Q: What does GGA-PBEsol give for Pb$_5$HgS$_3$Te$_3$ [P3m1]?
A: The formation energy per atom is -0.20 eV atom⁻¹.